According to r2SCAN meta-GGA, ordered Hg0.5Zn0.5S (P63mc) (at a pressure of 4.5 GPa) has a change in cell volume of -5.882 %.
According to DFT-LDA, Sn3MgO4 (R3m) has a calculated min. direct gap of 1.316 eV.